Simulation summary

When InAlP2 (P-4m2) with Zn on 6.25% of the In sites (6.8×10²⁰ cm⁻³) (ordered alloy, periodic array of neutral dopants, at the undoped r2SCAN lattice, site symmetry -42m) is calculated with r²SCAN (remark: not checked against measurements), the mean bond distance between the zinc atom and its first neighbours is 2.398 Å, the Zn off-centering distance is 0.00 Å and the mean nearest-neighbour distance at the substitution site in the pristine host is 2.538 Å.